Simulation summary

According to r2SCAN-L, Al₁₀As₃P₅Sb₂ [Pm] (remark: doubtful: it includes the strain energy of another functional's geometry) has an energy of mixing from Al5As4Sb and Al5P4Sb in the R-3m structure of 8.494 meV/atom.

At the DFT (LDA) level, Se on the As site (next to 4 Ga) in GaInAsSb [P4̄m2] (sublattice concentration 1/8) shows a theoretical gap between filled and empty levels of 0.000 eV.

At the DFT-r2SCAN level, Ga₆Fe₆Hf [Immm] shows a lattice constant a of 4.982 Å, a lattice constant b of 8.438 Å and a lattice constant c of 8.556 Å.

At the HSE12 level, ordered K₀.₂Na₀.₈I(100) surface [Immm] (d_slab = 4.6 Å) shows a theoretical smallest direct gap of 4.753 eV.

According to TPSS, Al₃Ga₂As₂Sb₃ [R3m] (remark: doubtful: it includes the strain energy of another functional's geometry) has an energy of formation of -0.20 eV/atom.

According to SevenNet-0 (machine-learned potential), a neutral Ge interstitial in Si3CGe2 [Cm] (36-atom cell, from the pure elements) has a defect formation energy of 1.66 eV.

At the PET-MAD-S 1.6 (machine-learned potential) level, TiW₂SiC₄ [P3m1] shows an energy of formation of 0.10 eV/atom.

At the TASK level, Nb on the Ti site in ordered Zr₀.₅Ti₀.₅B₂ [P6/mmm] (11.1% Nb substitution) shows a density of states within about 0.4 eV of the Fermi level of 0.134 states/eV per atom.

According to DFT-HSE06, Si on the O site (site 5 of 5) in Y₂GeO₅ [C2/c] (sublattice concentration 1/20) has a substitution energy of 7.73 eV.

According to DFT-HSE06, a neutral Zn vacancy (4-fold site) in Zn2GeSiN4 [Pm] (32-atom cell) has a theoretical widest gap near the Fermi level of 2.052 eV and a theoretical gap between filled and empty levels of 0.166 eV.

At the DFT-PBEsol level, the (010) surface of HfZrCoSi2 [C2/m] (3.8 Å film) shows a surface energy of 2.58 J/m2.

At the DFT-HSE06 level, Cu₂Ba₂O₃(100) surface [C2/m] (d_slab = 19.4 Å) shows a theoretical smallest direct gap of 3.475 eV.